Computed values

KBa3Ir2Ta2O12 (Pn-3m), neutral O vacancy, O-rich by GGA-PBEsol => E<sub>f</sub> 4.41 eV
TaMoSe (#129) by optB86b-vdW => density 10.74 g/cc, electronic density of states at the Fermi level N(E<sub>F</sub>) 0.593 per eV per atom
Th<sub>9</sub>O<sub>10</sub>Te<sub>8</sub> (#139) by r2SCAN+rVV10 => modulus of rigidity 49 GPa, Young's modulus E 119 GPa
Ho<sub>3</sub>Cu<sub>3</sub>AlSi<sub>2</sub> (#36) by r²SCAN => modulus of rigidity 61 GPa, Young's modulus E 152 GPa
ScZrC (#146) by r²SCAN => calculated band gap E<sub>g</sub> 0.00 eV
Lu<sub>6</sub>PdCl<sub>10</sub> (#2) by r²SCAN => ΔH<sub>f</sub> -2.04 eV per atom
La<sub>2</sub>O<sub>2</sub>(SeO<sub>4</sub>) (#15) by HSE => high-frequency dielectric constant 3.60, lowest zone-center optical phonon frequency 81 1/cm, wavenumber of the highest vibrational mode at the Brillouin zone center with TO–LO splitting 952 1/cm
Zr<sub>16</sub>Si<sub>4</sub>C<sub>5</sub>N<sub>15</sub> (#156), (01-12) slab by r²SCAN => specific surface energy 2.34 J/m²
W<sub>17</sub>InAs<sub>2</sub> (#107) by r²SCAN => crystal elongation from the Wulff construction 1, flatness of the minimum-surface-energy crystal shape 11.93, area fraction of the dominant facet family in the Wulff shape 86 %, mean surface energy of the equilibrium morphology 0.56 J/m², equilibrium morphology sphericity 0.40
Be<sub>4</sub>Te<sub>3</sub>Se (#121) by r2SCAN+rVV10 => modulus of rigidity 46 GPa, Young's modulus E 112 GPa
pyrochlore Mn<sub>2</sub>In<sub>2</sub>O<sub>7</sub>, (211) slab by r²SCAN => specific surface energy 1.80 J/m²
D019 WIr<sub>3</sub> (#194), (0001) slab, slab: large by r²SCAN => r2SCAN-calculated adsorption energy E<sub>ads</sub> for H<sub>2</sub>O -0.96 eV, r2SCAN-calculated adsorption energy E<sub>ads</sub> for NH<sub>3</sub> -1.49 eV, r²SCAN relative adsorption energy ΔΔE_ads(H<sub>2</sub>O − NH<sub>3</sub>) 0.53 eV
KSc<sub>4</sub>ZrOsIr<sub>3</sub>Au<sub>2</sub> (#99) by GGA-PBEsol => modulus of rigidity 48 GPa, Young's modulus E 125 GPa
LaReB<sub>4</sub> (#55) by r2SCAN+rVV10 => mean atomic volume 11.3 Å³/atom
Mg3BiN (Pm-3m), (100) surface by r²SCAN (remark: may be polar) => specific surface energy 1.01 J/m²
Na<sub>2</sub>YRu<sub>4</sub>P<sub>4</sub> (#139) by r²SCAN => mean atomic volume 16.8 Å³/atom